- BiOI in #139: DFT-HSE06 calculated least direct gap 2.76 eV; vs observed: BiOI (P4/nmm): smallest direct gap = 1.94 eV (298 K, optical absorption)
- Y2Si2O7 in #14: DFT-HSE06 calculated least direct gap 6.73 eV
- K4BeP2 in R-3m: DFT-HSE06 calculated least direct gap 1.86 eV
- KCoVO4 (potassium cobalt vanadium oxide) in #82: DFT-PBE calculated least direct gap 0.85 eV